We ran r2SCAN meta-GGA on an O atom (bonded to 2 In and 1 Zn; 3.83 Å from the defect) at an O vacancy (charge +2; the missing O was bonded to 4 In; nearest metals In at 2.4 Å, Ga at 2.4 Å, In at 2.6 Å, In at 2.7 Å and In at 2.7 Å) in amorphous In-Ga-Zn oxide (In:Ga:Zn = 3:1:1) (remark: not checked against measurements; a learned potential made the glass; the structure isn't a minimum in HSE06; without the cell's charged background, about 0.2 eV higher per unit of positive charge; with the core hole its sign may differ) and found that its initial-state chemical shift of the O 1s binding energy from its mean in the defect-free film is -0.09 eV and its initial-state O 1s core-level shift (CLS) from the same atom's binding energy in the pristine structure is 0.28 eV. When an O atom (neighbours In at 2.06 Å (which has 5 O), In at 2.07 Å (5 O), In at 2.09 Å (5 O); 2.73 Å from the defect) at interstitial H (charge -1; as H on metal; nearest metals Zn at 1.6 Å, In at 2.3 Å, In at 2.6 Å, Ga at 3.4 Å and In at 3.6 Å) in amorphous multicomponent oxide with In, Ga and Zn cations in a mole ratio of 2:2:1 is calculated with r2SCAN meta-GGA (remark: not checked against measurements; a learned potential made the glass; usually not the lowest form at this charge; without the cell's charged background, about 0.2 eV higher per unit of positive charge; with the core hole its sign may differ), the initial-state chemical shift of the O 1s binding energy from its mean in the defect-free film is -0.05 eV and the initial-state O 1s core-level shift (CLS) from the same atom's binding energy in the pristine structure is -0.31 eV. We ran r2SCAN meta-GGA on an O atom (bonded to 1 In and 3 Zn; 3.16 Å from the defect) at interstitial H (charge -1; as H on metal; nearest metals Zn at 1.6 Å, Zn at 1.7 Å, In at 2.9 Å, In at 3.1 Å and Zn at 3.3 Å) in amorphous In-Ga-Zn oxide (In:Ga:Zn = 2:1:3) (remark: not checked against measurements; a learned potential made the glass; usually not the lowest form at this charge; without the cell's charged background, about 0.2 eV higher per unit of positive charge; with the core hole its sign may differ) and found that its initial-state chemical shift of the O 1s binding energy from its mean in the defect-free film is -0.04 eV and its initial-state O 1s core-level shift (CLS) from the same atom's binding energy in the pristine structure is -0.03 eV. We ran r2SCAN meta-GGA on an O atom (bonded to 1 In, 1 Ga and 1 Zn; 2.91 Å from the defect) at an O vacancy holding one H (charge -1; as H on metal; the missing O was bonded to 1 Ga and 2 Zn; nearest metals Zn at 1.6 Å, Ga at 1.6 Å, Zn at 2.2 Å, Zn at 2.6 Å and In at 3.3 Å) in amorphous In-Ga-Zn oxide (In:Ga:Zn = 2:1:1) (remark: not checked against measurements; a learned potential made the glass; the structure isn't a minimum in HSE06; it may ionize in a larger cell; metals trap two of the electrons, and in HSE06 such forms are almost never as stable as charge +1; without the cell's charged background, about 0.2 eV higher per unit of positive charge; with the core hole its sign may differ) and found that its initial-state chemical shift of the O 1s binding energy from its mean in the defect-free film is -0.30 eV and its initial-state O 1s core-level shift (CLS) from the same atom's binding energy in the pristine structure is -0.14 eV. We ran r2SCAN meta-GGA on an O atom (bonded to 2 Ga and 1 Zn; 2.92 Å from the defect) at an O vacancy holding one H (charge -1; as H on metal; the missing O was bonded to 1 Ga and 3 Zn; nearest metals Zn at 1.8 Å, Zn at 1.9 Å, Zn at 2.0 Å, Ga at 3.0 Å and In at 3.3 Å) in InGaZnO$_4$ in the amorphous state (remark: not checked against measurements; a learned potential made the glass; it may ionize in a larger cell; metals trap two of the electrons, and in HSE06 such forms are almost never as stable as charge +1; without the cell's charged background, about 0.2 eV higher per unit of positive charge; with the core hole its sign may differ) and found that its initial-state chemical shift of the O 1s binding energy from its mean in the defect-free film is -0.60 eV and its initial-state O 1s core-level shift (CLS) from the same atom's binding energy in the pristine structure is -0.06 eV. We ran r2SCAN meta-GGA on an O atom (bonded to 3 Ga; 3.89 Å from the defect) at an O vacancy holding two H (charge +2; as one H on metal and a hydroxyl; the missing O was bonded to 1 In and 2 Ga; nearest metals In at 2.0 Å, Ga at 2.2 Å, Ga at 2.2 Å, Ga at 3.2 Å and In at 3.3 Å) in amorphous In-Ga oxide (In:Ga = 1:1) (remark: not checked against measurements; a learned potential made the glass; the structure isn't a minimum in HSE06; without the cell's charged background, about 0.2 eV higher per unit of positive charge; with the core hole its sign may differ) and found that its initial-state chemical shift of the O 1s binding energy from its mean in the defect-free film is 0.31 eV and its initial-state O 1s core-level shift (CLS) from the same atom's binding energy in the pristine structure is 0.23 eV. We ran r2SCAN meta-GGA on an O atom (bonded to 3 In and 1 Ga; 2.68 Å from the defect) at an O vacancy holding one H (charge +1; as H on metal; the missing O was bonded to 4 In; nearest metals In at 2.0 Å, In at 2.1 Å, In at 2.2 Å, In at 2.8 Å and In at 3.7 Å) in amorphous In-Ga-Zn oxide (In:Ga:Zn = 4:1:1) (remark: not checked against measurements; a learned potential made the glass; without the cell's charged background, about 0.2 eV higher per unit of positive charge; with the core hole its sign may differ) and found that its initial-state chemical shift of the O 1s binding energy from its mean in the defect-free film is 0.11 eV and its initial-state O 1s core-level shift (CLS) from the same atom's binding energy in the pristine structure is -0.05 eV. When an O atom (bonded to 3 In and 1 Zn; 3.13 Å from the defect) (the higher in shift of 2 such) at an O vacancy (charge 0; the missing O was bonded to 2 In and 3 Zn; nearest metals Zn at 1.7 Å, In at 2.0 Å, Zn at 2.2 Å, Zn at 2.6 Å and In at 2.6 Å) in amorphous In-Zn-O with In:Zn = 1:1 is calculated with r2SCAN meta-GGA (remark: not checked against measurements; a learned potential made the glass; with the core hole its sign may differ), the initial-state chemical shift of the O 1s binding energy from its mean in the defect-free film is 0.34 eV and the initial-state O 1s core-level shift (CLS) from the same atom's binding energy in the pristine structure is -0.11 eV. When an O atom (bonded to 1 In, 1 Ga and 2 Zn; 3.48 Å from the defect) at interstitial H (charge -1; as a hydroxyl; nearest metals Zn at 2.5 Å, In at 2.7 Å, In at 2.7 Å, In at 2.9 Å and Ga at 3.1 Å) in amorphous In-Ga-Zn oxide (In:Ga:Zn = 4:2:3) is calculated with r2SCAN meta-GGA (remark: not checked against measurements; a learned potential made the glass; it may ionize in a larger cell; metals trap two of the electrons, and in HSE06 such forms are almost never as stable as charge +1; without the cell's charged background, about 0.2 eV higher per unit of positive charge; with the core hole its sign may differ), the initial-state chemical shift of the O 1s binding energy from its mean in the defect-free film is 0.66 eV and the initial-state O 1s core-level shift (CLS) from the same atom's binding energy in the pristine structure is -0.17 eV. When an O atom (bonded to 2 Ga and 1 Zn; 2.72 Å from the defect) at an O vacancy holding two H (charge 0; as two H on metals; the missing O was bonded to 1 In and 2 Ga; nearest metals Ga at 1.8 Å, In at 2.1 Å, Ga at 2.5 Å, Zn at 3.3 Å and Ga at 3.4 Å) in amorphous multicomponent oxide with In, Ga and Zn cations in a mole ratio of 2:3:1 is calculated with r2SCAN meta-GGA (remark: not checked against measurements; a learned potential made the glass; with the core hole its sign may differ), the initial-state chemical shift of the O 1s binding energy from its mean in the defect-free film is -0.32 eV and the initial-state O 1s core-level shift (CLS) from the same atom's binding energy in the pristine structure is 0.23 eV. We ran r2SCAN meta-GGA on an O atom (bonded to 2 Ga and 1 Zn; 3.76 Å from the defect) at an O vacancy holding one H (charge -1; as H on metal; the missing O was bonded to 3 Ga; nearest metals Ga at 1.5 Å, Ga at 1.7 Å, Ga at 1.9 Å, Ga at 3.3 Å and Ga at 3.5 Å) in amorphous Ga-Zn oxide (Ga:Zn = 5:1) (remark: not checked against measurements; a learned potential made the glass; metals trap two of the electrons, and in HSE06 such forms are almost never as stable as charge +1; without the cell's charged background, about 0.2 eV higher per unit of positive charge; with the core hole its sign may differ) and found that its initial-state chemical shift of the O 1s binding energy from its mean in the defect-free film is -0.16 eV and its initial-state O 1s core-level shift (CLS) from the same atom's binding energy in the pristine structure is -0.05 eV. We ran r2SCAN meta-GGA on an O atom (of a hydroxyl; neighbours Zn at 1.94 Å (which has 4 O), Zn at 1.97 Å (4 O), Zn at 2.09 Å (4 O); H at 1.015 Å; 1.02 Å from the defect) at interstitial H (charge +1; as a hydroxyl; nearest metals Zn at 2.4 Å, Zn at 2.5 Å, Zn at 2.5 Å, Zn at 2.5 Å and In at 2.6 Å) in amorphous In-Zn oxide (In:Zn = 1:3) (remark: not checked against measurements; a learned potential made the glass; without the cell's charged background, about 0.2 eV higher per unit of positive charge; with the core hole its sign may differ) and found that its initial-state chemical shift of the O 1s binding energy from its mean in the defect-free film is 0.96 eV and its initial-state O 1s core-level shift (CLS) from the same atom's binding energy in the pristine structure is 0.94 eV. We ran r2SCAN meta-GGA on an O atom (bonded to 1 Ga and 2 Zn; 3.89 Å from the defect) at interstitial H (charge -1; as a hydroxyl; nearest metals Ga at 2.3 Å, Zn at 2.3 Å, In at 2.6 Å, Ga at 2.8 Å and Ga at 3.0 Å) in amorphous multicomponent oxide with In, Ga and Zn cations in a mole ratio of 1:2:1 (remark: not checked against measurements; a learned potential made the glass; it may ionize in a larger cell; metals trap two of the electrons, and in HSE06 such forms are almost never as stable as charge +1; without the cell's charged background, about 0.2 eV higher per unit of positive charge; with the core hole its sign may differ) and found that its initial-state chemical shift of the O 1s binding energy from its mean in the defect-free film is 0.18 eV and its initial-state O 1s core-level shift (CLS) from the same atom's binding energy in the pristine structure is 0.23 eV. When an O atom (bonded to 1 Ga and 3 Zn; 3.15 Å from the defect) at interstitial H (charge -1; as a hydroxyl; nearest metals Zn at 2.5 Å, Zn at 2.7 Å, Zn at 2.8 Å, Ga at 2.9 Å and Ga at 3.0 Å) in amorphous Ga-Zn-O with Ga:Zn = 1:2 is calculated with r2SCAN meta-GGA (remark: not checked against measurements; a learned potential made the glass; it may ionize in a larger cell; metals trap two of the electrons, and in HSE06 such forms are almost never as stable as charge +1; without the cell's charged background, about 0.2 eV higher per unit of positive charge; with the core hole its sign may differ), the initial-state chemical shift of the O 1s binding energy from its mean in the defect-free film is -0.34 eV and the initial-state O 1s core-level shift (CLS) from the same atom's binding energy in the pristine structure is -0.24 eV. When an O atom (bonded to 3 In; 2.72 Å from the defect) at an O vacancy (charge +2; the missing O was bonded to 2 In and 1 Zn; nearest metals In at 2.3 Å, In at 2.4 Å, Zn at 2.8 Å, In at 2.8 Å and In at 3.1 Å) in amorphous In-Ga-Zn oxide (In:Ga:Zn = 2:1:2) is calculated with r2SCAN meta-GGA (remark: not checked against measurements; a learned potential made the glass; without the cell's charged background, about 0.2 eV higher per unit of positive charge; with the core hole its sign may differ), the initial-state chemical shift of the O 1s binding energy from its mean in the defect-free film is 0.01 eV and the initial-state O 1s core-level shift (CLS) from the same atom's binding energy in the pristine structure is 0.16 eV. We ran r2SCAN meta-GGA on an O atom (bonded to 2 In and 2 Ga; 3.37 Å from the defect) at interstitial H (charge -1; as H on metal; nearest metals In at 1.8 Å, In at 2.7 Å, In at 2.7 Å, In at 3.1 Å and In at 3.1 Å) in amorphous multicomponent oxide with In, Ga and Zn cations in a mole ratio of 10:1:1 (remark: not checked against measurements; a learned potential made the glass; usually not the lowest form at this charge; without the cell's charged background, about 0.2 eV higher per unit of positive charge; with the core hole its sign may differ) and found that its initial-state chemical shift of the O 1s binding energy from its mean in the defect-free film is -0.19 eV and its initial-state O 1s core-level shift (CLS) from the same atom's binding energy in the pristine structure is -0.05 eV. We ran r2SCAN meta-GGA on an O atom (bonded to 2 In and 2 Zn; 3.34 Å from the defect) at interstitial H (charge +1; as a hydroxyl; nearest metals Zn at 2.6 Å, In at 2.6 Å, In at 2.8 Å, Zn at 2.8 Å and Ga at 3.0 Å) in amorphous In-Ga-Zn oxide (In:Ga:Zn = 1:1:2) (remark: not checked against measurements; a learned potential made the glass; without the cell's charged background, about 0.2 eV higher per unit of positive charge; with the core hole its sign may differ) and found that its initial-state chemical shift of the O 1s binding energy from its mean in the defect-free film is 0.38 eV and its initial-state O 1s core-level shift (CLS) from the same atom's binding energy in the pristine structure is 0.20 eV. When an O atom (bonded to 3 Ga; 2.32 Å from the defect) at an O vacancy holding two H (charge 0; as two H on metals; the missing O was bonded to 3 Ga; nearest metals Ga at 1.7 Å, Ga at 1.9 Å, Ga at 2.1 Å, Ga at 2.9 Å and Ga at 3.2 Å) in amorphous Ga2O3 is calculated with r2SCAN meta-GGA (remark: not checked against measurements; a learned potential made the glass; with the core hole its sign may differ), the initial-state chemical shift of the O 1s binding energy from its mean in the defect-free film is 0.40 eV and the initial-state O 1s core-level shift (CLS) from the same atom's binding energy in the pristine structure is -0.17 eV. We ran r2SCAN meta-GGA on an O atom (bonded to 4 In; 1.71 Å from the defect) at an O vacancy holding one H (charge -1; as H on metal; the missing O was bonded to 4 In; nearest metals In at 1.7 Å, In at 2.2 Å, In at 2.3 Å, In at 2.6 Å and In at 3.7 Å) in amorphous multicomponent oxide with In, Ga and Zn cations in a mole ratio of 5:1:6 (remark: not checked against measurements; a learned potential made the glass; it may ionize in a larger cell; metals trap two of the electrons, and in HSE06 such forms are almost never as stable as charge +1; without the cell's charged background, about 0.2 eV higher per unit of positive charge; with the core hole its sign may differ) and found that its initial-state chemical shift of the O 1s binding energy from its mean in the defect-free film is 0.20 eV and its initial-state O 1s core-level shift (CLS) from the same atom's binding energy in the pristine structure is 0.12 eV.